SiH(CH$_{3}$)$_{3}$* dissociation to Si(CH$_{3}$)$_{3}$* + H* on F/Ru(0001) with 11.8 F atoms/nm², slab area 1.02 × 10⁻¹⁴ cm² per cell | harmonic transition-state theory on optB88-vdW//rev-vdW-DF2 (remark: the same calculation in rev-vdW-DF2 missed its lab check on clean surfaces' barriers; the barrier may be too high, as the path starts above the reactants' lowest state; any barrier to entering the layer is left out; may be too fast, as any rise to the separated fragments isn't counted) | log10 of the reaction probability per collision from the gas (300 °C, if the layer doesn't block it) -5.7
reaction Mo((CH$_{3}$)$_{3}$CN)2(N(CH$_{3}$)$_{2}$)2* → Mo((CH$_{3}$)$_{3}$CN)2(CH$_{3}$NCH$_{2}$)(N(CH$_{3}$)$_{2}$)* + H* on Mo(110) precovered with 4.6 CO per nm², slab area 1.75 × 10⁻¹⁴ cm² per cell | harmonic transition-state theory on RPBE//rev-vdW-DF2 (remark: any barrier to entering the layer is left out; may be too fast, as any rise to the separated fragments isn't counted) | log10 of the reaction probability per collision from the gas (300 °C, if the layer doesn't block it) -13.1
reaction Ir(MeCp)(cod)* → Ir(cyclo[CCH2CH2CHCHCH2CH2CH])(MeCp)* + H* on Ir(211) precovered with 5.5 H per nm², 1.82 nm² cell, cod: 1,5-cyclooctadiene | harmonic transition-state theory on rev-vdW-DF2 (remark: this method missed its lab check on clean surfaces' barriers; the barrier may be far too high, as the path may not begin at the reactant's lowest pose; any barrier to entering the layer is left out; may be too fast, as any rise to the separated fragments isn't counted) | log10 of the reaction probability per collision from the gas (300 °C, if the layer doesn't block it) 0.0
reaction Rh(cod)(Cp)* → Rh(cyclo[CH2CH2CHCHCH2CHCHCH])(Cp)* + H* on Rh(111) precovered with 7.6 CO per nm², 1.57 nm² cell, cod: 1,5-cyclooctadiene | harmonic transition-state theory on r2SCAN+rVV10//rev-vdW-DF2 (remark: the same calculation in rev-vdW-DF2 missed its lab check on clean surfaces' barriers; the barrier may be too high, as the path starts above the reactants' lowest state; any barrier to entering the layer is left out; the slab's lower magnetic state isn't used; may be too fast, as any rise to the separated fragments isn't counted) | log10 of the reaction probability per collision from the gas (300 °C, if the layer doesn't block it) 0.0